At the r²SCAN+rVV10 level, the reaction La-O + H2O → La-OH + H-O of one molecule with one La-O bond in amorphous La2Si2O7 (at one 2.75 Å bond picked for a low transition state, with the attacked La bonded to 8 O, and the leaving O to 1 Si and 2 La at angles of 92° and 98° to the bond) (remark: not checked against measurements; a learned potential made the glass; other bonds change too; the search is unsure in glasses with a metal) shows an encounter complex energy relative to the infinitely separated molecule and glass of -0.93 eV.
According to ωB97M-V//ωB97X-D3(BJ), gaseous MoO2Cl(OEt) (name: chloro(ethoxo)dioxomolybdenum) (remark: not checked against measurements) has a first vertical ionization energy of 11.29 eV, a VEA of 1.11 eV and an adiabatic electron affinity (EA_a) of 2.08 eV.